We ran r²SCAN+rVV10 on the α-cristobalite SiO₂(101) surface, reconstructed and NH₂-decorated, after 0.6 HF/nm² have adsorbed (1.63 nm² cell) (remark: the surface is metastable, as it has a lower form) and found that its surface-modification-induced change in vacuum level relative to the electrostatic potential at the slab center is 0.19 eV.
We ran HSE06//r²SCAN+rVV10 on 4H-SiC(000-1), with one H on each top C atom, after adsorbing 6.1 H per nm² (0.98 nm² cell) (remark: a rebuilt layer, which a real surface needn't reach; on the hexagonally stacked one of this polytype's two terraces; r2SCAN+rVV10 missed its lab check on level shifts) and found that its surface-modification-induced change in vacuum level relative to the electrostatic potential at the slab center is 0.41 eV.
When hydroxylated rutile SnO2(110), with 4.7 terminal OH and 4.7 bridging OH per nm², after replacing 9.3 OH per nm² by Br (1.29 nm² cell) is calculated with r²SCAN+rVV10 (remark: sensitive to the slab's thickness), the surface-modification-induced change in vacuum level relative to the electrostatic potential at the slab center is 0.35 eV.
We ran rev-vdW-DF2//r²SCAN+rVV10 on a reconstructed hydroxylated tetragonal SrTiO₃(001), SrO-terminated, with OH bridging two Sr and lattice OH, after replacing 6.6 OH per nm² by Cl (1.21 nm² cell) (remark: a rebuilt layer, which a real surface needn't reach) and found that its surface-modification-induced change in vacuum level relative to the electrostatic potential at the slab center is 2.46 eV.
We ran rev-vdW-DF2//r²SCAN+rVV10 on GaN(10-10), with one NH2 on each top Ga and one H on each top N, after replacing 2.0 NH2 per nm² by F (0.99 nm² cell) and found that its surface-modification-induced change in vacuum level relative to the electrostatic potential at the slab center is 0.61 eV.
We ran r²SCAN+rVV10 on anatase TiO₂(001) with 3.1 O nm⁻² substituted by S, starting from the clean surface (1.28 nm² cell) (remark: the starting surface has a lower form) and found that its surface-modification-induced change in vacuum level relative to the electrostatic potential at the slab center is 1.11 eV.
We ran RPBE//r²SCAN+rVV10 on Si₀.₅Ge₀.₅(100) with the buckled-dimer p(2×2) reconstruction, originally bare, with an adsorbed Br density of 8.2 atoms nm⁻² (1.23 nm² cell) (remark: a rebuilt layer, which a real surface needn't reach; one random arrangement of the alloy; r2SCAN+rVV10 missed its lab check on level shifts) and found that its surface-modification-induced change in vacuum level relative to the electrostatic potential at the slab center is 0.31 eV.
We ran rev-vdW-DF2//r²SCAN+rVV10 on Si(111)-(2×2) with adatoms and rest atoms and 0.7 HCl nm⁻² adsorbed on the initially clean surface (1.53 nm² cell) (remark: a rebuilt layer, which a real surface needn't reach; r2SCAN+rVV10 missed its lab check on level shifts) and found that its surface-modification-induced change in vacuum level relative to the electrostatic potential at the slab center is 0.07 eV.